Calculated properties

| crystal | symmetry | case | theory | remark | result |
|---|---|---|---|---|---|
| uranium diantimonide (USb₂) | P4/nmm | substitutional P impurity at the Sb site (5-fold site), 1 in 16 | r2SCAN | doubtful: the result may have an error that comes from the set-up or the analysis | net spin magnetic moment per cell 0.214 Bohr magnetons |
| Mo₂Si | I4/mcm | neutral Mo vacancy, 24-atom cell, Si-rich | r2SCAN | - | defect formation enthalpy ΔHf 1.7 eV |
| zirconium diiodide (ZrI₂) | - | substitutional Cl impurity at the I site (site 1 of 2) in a sheet, 1 in 24 | HSE06 | - | energy of substitution -0.9 eV |
| CuMnBiSe₃ | P2₁/m | - | PBEsol | not the ground state; without LO-TO splitting | highest Γ-point phonon frequency 211 cm^-1 |
| Sn₂Pt₂S₃Se₅ | P3m1 | - | HSE06 | - | computed ε(lowest unoccupied) − ε(highest occupied) 0.094 eV |
| NaPSe₃ | C2/m | - | r2SCAN | doubtful | conduction-band effective mass 1.21 m0 |
| In₂Al₂NP₃ | Pmm2 | substitutional Ge impurity at the P site (site 1 of 2), 1 in 12 | HSE06 | doubtful: it includes the strain energy of another functional's geometry | energy of substitution 2.2 eV |
| TaWS3Se | Cm | sheet, 1 layer | HSE06+D3(BJ) | - | density of states within about 0.2 eV of the Fermi energy 0.305 states/eV per atom |